When Ba2ZnB6O12 (R-3) is calculated with HSE06@PBE, the calculated smallest direct gap is 6.950 eV. When CdHgS2 (P-4m2) (+4.5% shear strain between [110] and [001]) is calculated with r2SCAN meta-GGA, the calculated smallest direct gap is 0.536 eV. We ran HSE06+D3(BJ)-ATM on Cu2GaAlO4 (P-3m1) and found that its calculated smallest direct gap is 3.898 eV. Experiment gives PbSe (rocksalt, Fm-3m) a smallest direct gap of 0.29 eV (300 K, direct). When PbSe (Cmcm) is calculated with DFT-LDA, the calculated smallest direct gap is 0.642 eV. We ran DFT-LDA on SnPtS4 (C2/m) (+1% equibiaxial strain in (100)) and found that its calculated smallest direct gap is 1.091 eV. Experimentally, GaInO3 (β-Ga2O3 type, C2/m) has a band gap of 3.3 eV (approximate). When GaInO3 (R3c) is calculated with GW (G0W0 from PBE), the calculated smallest direct gap is 3.175 eV. When Cd4SSeTe2 (P3m1) (+1% uniaxial strain along [0001]) is calculated with HSE06 hybrid DFT, the calculated smallest direct gap is 0.673 eV. We ran DFT (PBE) on PbGe2SiO8 (C2) (uniaxial strain ε = +0.5% along [100]) and found that its calculated smallest direct gap is 1.710 eV.